First-principles data

## rhombohedral Mg₂MnTeO₆ (space group No. 146)
r²SCAN+U results
volume per atom: 11.0 Å3/atom